## V₉W (P2₁/m)
r2SCAN+SOC results
density of states within about 0.4 eV of the Fermi energy: 1.442 states/eV per atom

## Nb₃Mn₈Ir (P3m1), neutral Nb_Mn (site 1 of 4), 36-atom simulation cell
SOGGA results
density of states within about 0.4 eV of the Fermi energy: 1.241 states/eV per atom

## CaPtGe (Imm2), Ni_Pt, on 1 of 8 sublattice sites
r²SCAN results
density of states within about 0.4 eV of the Fermi energy: 0.373 states/eV per atom

## WPt₁₂ (Im-3), neutral Hᵢ, 26-atom simulation cell
r2SCAN+SOC results
density of states within about 0.4 eV of the Fermi energy: 0.922 states/eV per atom

## Hf₂TiTaN (P4/mmm)
HISS results
density of states within about 0.4 eV of the Fermi energy: 0.414 states/eV per atom

## Zr2AgIn (P4/mmm), neutral Zr vacancy, 32-atom cell
HSEsol results
density of states within about 0.4 eV of the Fermi energy: 0.638 states/eV per atom

## L12 TiPt3 (Pm-3m), W substituting for Ti, 1 in 8
HISS results
remark: doubtful
density of states within about 0.4 eV of the Fermi energy: 0.495 states/eV per atom

## Rh3Ga5 (P-1), Pb substituting for Ga (site 3 of 5), 1 in 20
HSE results
density of states within about 0.4 eV of the Fermi energy: 0.239 states/eV per atom

## La₂MnRh₄Ge₃ (P-4m2)
r2SCAN+rVV10 results
remark: not the ground state
density of states within about 0.4 eV of the Fermi energy: 0.550 states/eV per atom
spin polarisation near the Fermi level: -4.41 %
maximum local spin moment: 3.989 μ_B

## ScNi₂Al₂ (P4/nmm), Lu_Sc, on 1 of 8 sublattice sites
GGA-PBEsol results
density of states within about 0.4 eV of the Fermi energy: 0.667 states/eV per atom

## Sr₅Zn₆ (Cmmm), neutral V_Zn (site 2 of 3), 33-atom simulation cell
HSE results
density of states within about 0.4 eV of the Fermi energy: 0.714 states/eV per atom

## Ti₂ZnAl (P4/mmm), neutral Al_Zn, 32-atom simulation cell
HSE results
density of states within about 0.4 eV of the Fermi energy: 0.675 states/eV per atom